With r2SCAN, we obtain for interstitial Cu in α-quartz SiO2 (P3221) (charge +1) (remark: such values missed their lab check) an O 1s binding energy shift relative to defect-free bulk in the initial-state approximation (single atom 3.4 Å from the defect centre) of 0.85 eV and an O 1s binding energy shift relative to defect-free bulk in the initial-state approximation (single atom 3.5 Å from the defect centre) of 0.81 eV.
Calculations on the O self-interstitial in β-gallium oxide (in the q = -2 charge state) with r2SCAN (remark: such values missed their lab check) yield a mean initial-state O 1s binding energy shift of 2 atoms at 3.4 Å from the defect centre, relative to the pristine crystal of -0.42 eV and a mean initial-state O 1s binding energy shift of 2 atoms at 4.1 Å from the defect centre, relative to the pristine crystal of -1.09 eV.
Calculations on C on O's site next to Ge on Zr's site in monoclinic ZrO2 (P21/c) (charge +2, on the O site with 3 Zr at 2.05 to 2.16 Å) with r2SCAN (remark: such values missed their lab check) yield an O 1s binding energy shift relative to defect-free bulk in the initial-state approximation (single atom 3.2 Å from the defect centre) of 0.35 eV, an O 1s binding energy shift relative to defect-free bulk in the initial-state approximation (single atom 3.4 Å from the defect centre) of 0.44 eV, an O 1s binding energy shift relative to defect-free bulk in the initial-state approximation (single atom 3.6 Å from the defect centre) of 0.30 eV, an initial-state O 1s ΔBE referenced to the defect-free host (1 atom, distance to defect center 3.8 Å, algebraic minimum over 2 nonequivalent sites at that distance) of 0.33 eV, an initial-state O 1s core-level shift (CLS, binding-energy scale) from pristine bulk for one atom in the shell 3.8 Å from the defect center, higher in value of the shell's 2 site classes of 0.47 eV and an O 1s binding energy shift relative to defect-free bulk in the initial-state approximation (single atom 3.9 Å from the defect centre) of 0.41 eV.
With r2SCAN, we obtain for the O self-interstitial in ordered Hf₀.₅Zr₀.₅O₂ (Pc) (polar orthorhombic, layer-by-layer Hf/Zr ordering on (001), defect charge 0, O site (nearest neighbors: 2 Zr at 2.04–2.16 Å, 1 Hf at 2.13 Å)) (remark: such values missed their lab check) an O 1s binding energy shift relative to defect-free bulk in the initial-state approximation (single atom 4.9 Å from the defect centre) of 0.18 eV.
With r2SCAN, we obtain for interstitial Ir in monoclinic HfO2 (P21/c) (charge -1) (remark: such values missed their lab check) an O 1s binding energy shift relative to defect-free bulk in the initial-state approximation (single atom 2.0 Å from the defect centre) of 0.75 eV, an O 1s binding energy shift relative to defect-free bulk in the initial-state approximation (single atom 2.1 Å from the defect centre) of 0.64 eV, an O 1s binding energy shift relative to defect-free bulk in the initial-state approximation (single atom 2.3 Å from the defect centre) of 0.12 eV, an O 1s binding energy shift relative to defect-free bulk in the initial-state approximation (single atom 2.5 Å from the defect centre) of -0.30 eV, an initial-state O 1s core-level binding energy shift relative to pristine bulk for an atom 2.9 Å from the defect center (3rd highest value among 3 inequivalent site types at that distance) of -0.57 eV and an initial-state ΔE_B(O 1s) w.r.t. perfect crystal (one atom at r = 2.9 Å from defect center, 2nd highest value of 3 site types at this r) of -0.25 eV.
Calculations on interstitial F next to interstitial F in InGaZnO4 (P2/m) (Ga and Zn ordered in rows, charge 0, on the O site with 2 Ga at 1.89 to 1.90 Å and 2 Zn at 1.99 to 2.34 Å) with r2SCAN (remark: such values missed their lab check) yield an O 1s binding energy shift relative to defect-free bulk in the initial-state approximation (single atom 1.6 Å from the defect centre) of 1.61 eV, an O 1s binding energy shift relative to defect-free bulk in the initial-state approximation (single atom 2.6 Å from the defect centre) of -0.01 eV, an O 1s binding energy shift relative to defect-free bulk in the initial-state approximation (single atom 2.9 Å from the defect centre) of 1.80 eV, an O 1s binding energy shift relative to defect-free bulk in the initial-state approximation (single atom 3.0 Å from the defect centre) of 0.18 eV, an initial-state O 1s ΔBE referenced to the defect-free host (1 atom, distance to defect center 3.1 Å, algebraic minimum over 2 nonequivalent sites at that distance) of -0.13 eV and an initial-state O 1s core-level shift (CLS, binding-energy scale) from pristine bulk for one atom in the shell 3.1 Å from the defect center, higher in value of the shell's 2 site classes of 0.07 eV.
With r2SCAN, we obtain for the complex formed by an O vacancy defect and an O vacancy defect in α-alumina (in the q = 0 charge state) (remark: such values missed their lab check) a mean initial-state O 1s binding energy shift of 2 atoms at 2.3 Å from the defect centre, relative to the pristine crystal of 0.10 eV, a mean initial-state O 1s binding energy shift of 2 atoms at 2.5 Å from the defect centre, relative to the pristine crystal of 0.01 eV, a mean initial-state O 1s binding energy shift of 2 atoms at 2.9 Å from the defect centre, relative to the pristine crystal of 0.04 eV, a mean initial-state O 1s binding energy shift of 2 atoms at 3.4 Å from the defect centre, relative to the pristine crystal of 0.05 eV, a mean initial-state O 1s binding energy shift of 2 atoms at 3.8 Å from the defect centre, relative to the pristine crystal of 0.10 eV and a mean initial-state O 1s binding energy shift of 2 atoms at 5.0 Å from the defect centre, relative to the pristine crystal of -0.06 eV.
Calculations on F on O's site in alpha-quartz GeO2 (P3121) (charge -1) with r2SCAN (remark: such values missed their lab check) yield an initial-state O 1s core-level shift (CLS, binding-energy scale) from pristine bulk for one atom in the shell 3.4 Å from the defect center, higher in value of the shell's 2 site classes of -0.62 eV, an O 1s binding energy shift relative to defect-free bulk in the initial-state approximation (single atom 3.5 Å from the defect centre) of -1.03 eV and a Ge 2p binding energy shift relative to defect-free bulk in the initial-state approximation (single atom 3.5 Å from the defect centre) of -0.49 eV.
Calculations on the complex formed by a substitutional Sn impurity at the Zn site and a substitutional F impurity at the O site in wurtzite zinc oxide (in the q = +1 charge state) with r2SCAN (remark: such values missed their lab check) yield an initial-state O 1s core-level binding energy shift relative to pristine bulk for an atom 3.1 Å from the defect center (3rd highest value among 3 inequivalent site types at that distance) of 0.65 eV, an initial-state ΔE_B(O 1s) w.r.t. perfect crystal (one atom at r = 3.1 Å from defect center, 2nd highest value of 3 site types at this r) of 0.75 eV, an initial-state ΔE_B(O 1s) w.r.t. perfect crystal (mean of 2 atoms at r = 3.1 Å from defect center, highest-valued of 3 site types at this r) of 0.81 eV, a mean initial-state O 1s binding energy shift of 2 atoms at 3.4 Å from the defect centre, relative to the pristine crystal of 0.35 eV and a mean initial-state O 1s binding energy shift of 2 atoms at 3.6 Å from the defect centre, relative to the pristine crystal of 0.25 eV.
With r2SCAN, we obtain for a substitutional Al impurity at the In site in bixbyite indium oxide (Ia-3) (net charge 0, on the indium lattice site with 6 In–O bonds of 2.18 Å) (remark: such values missed their lab check) a mean initial-state O 1s binding energy shift of 6 atoms at 2.0 Å from the defect centre, relative to the pristine crystal of -0.22 eV and a mean initial-state O 1s binding energy shift of 2 atoms at 4.1 Å from the defect centre, relative to the pristine crystal of 0.08 eV.